Calculated properties

## one Cu atom on free-standing pristine monolayer WSe2 in the 1H phase, under 2% biaxial tension, where it lands, in a periodic sheet of 81 atoms
r2SCAN+rVV10 results
energy of the highest occupied state referenced to the atom-side vacuum level: -4.04 eV
LUMO energy relative to the vacuum level on the atom's side: -3.92 eV

## free-standing monolayer 1H-WS2 with two neighbouring empty S columns, in a periodic sheet of 77 atoms
r2SCAN+rVV10 results
highest occupied molecular orbital (HOMO) energy with respect to vacuum: -5.85 eV
E_LUMO vs. vacuum: -5.03 eV

## lone Cu atom on free-standing trigonal-prismatic (1H) monolayer MoS2 with two O replacing the stacked S pair of one column, where it lands, in a periodic sheet of 81 atoms
r2SCAN+rVV10 results
energy of the highest occupied state referenced to the atom-side vacuum level: -4.47 eV
LUMO energy relative to the vacuum level on the atom's side: -4.29 eV

## single K adatom on suspended monolayer 1H (trigonal prismatic) MoS2 with one Mo site occupied by Nb, where it lands, in a periodic sheet of 81 atoms
HSE06+rVV10 on r2SCAN+rVV10 geometries results
energy of the highest occupied state referenced to the atom-side vacuum level: -5.33 eV
LUMO energy relative to the vacuum level on the atom's side: -3.19 eV

## one Mo atom on free-standing pristine monolayer InSe, where it lands, in a periodic sheet of 64 atoms
r2SCAN+rVV10 results
energy of the highest occupied state referenced to the atom-side vacuum level: -4.33 eV
LUMO energy relative to the vacuum level on the atom's side: -4.01 eV

## one Sb atom on free-standing monolayer 1H-WSe2 with a vacancy of one W and all its six Se neighbours, where it lands, in a periodic sheet of 74 atoms
r2SCAN+rVV10 results
energy of the highest occupied state referenced to the atom-side vacuum level: -5.33 eV
LUMO energy relative to the vacuum level on the atom's side: -5.09 eV

## single Au atom on free-standing monolayer 1H-MoSe2 with a V_MoSe6 vacancy complex (one Mo and its six Se neighbours missing), where it lands, in a periodic sheet of 74 atoms
HSE06+rVV10 on r2SCAN+rVV10 geometries results
remark: the spin state depends on the k-mesh
energy of the highest occupied state referenced to the atom-side vacuum level: -5.73 eV
LUMO energy relative to the vacuum level on the atom's side: -5.14 eV

## Ta on free-standing 1L h-BN with an H-passivated single-ring hexavacancy, one H on each of its 6 edge atoms, where it lands, in a periodic sheet of 72 atoms
r2SCAN+rVV10 results
energy of the highest occupied state referenced to the atom-side vacuum level: -3.90 eV
LUMO energy relative to the vacuum level on the atom's side: -2.53 eV

## single Pd atom on suspended pristine single-layer h-BN, 4% biaxial tension applied, where it lands, in a periodic sheet of 72 atoms
HSE06+rVV10 on r2SCAN+rVV10 geometries results
energy of the highest occupied state referenced to the atom-side vacuum level: -5.49 eV
LUMO energy relative to the vacuum level on the atom's side: -2.22 eV

## single Pd atom on free-standing monolayer 1H-MoS2 with a V_MoS6 vacancy complex (one Mo and its six S neighbours missing), where it lands, in a periodic sheet of 74 atoms
r2SCAN+rVV10 results
energy of the highest occupied state referenced to the atom-side vacuum level: -5.85 eV
LUMO energy relative to the vacuum level on the atom's side: -5.51 eV

## single Re atom on free-standing monolayer 1H-MoS2 with a V_MoS3 vacancy complex (one Mo and three neighbouring S, cut from the upper face), where it lands from above, in a periodic sheet of 77 atoms
HSE06+rVV10 on r2SCAN+rVV10 geometries results
energy of the highest occupied state referenced to the atom-side vacuum level: -6.03 eV
LUMO energy relative to the vacuum level on the atom's side: -5.23 eV

## Pt single atom on free-standing 1L h-BN with a four-atom vacancy cluster (one N plus three neighbours) whose 6 rim atoms are substituted by O, where it lands, in a periodic sheet of 68 atoms
HSE06+rVV10 on r2SCAN+rVV10 geometries results
energy of the highest occupied state referenced to the atom-side vacuum level: -5.67 eV
LUMO energy relative to the vacuum level on the atom's side: -3.03 eV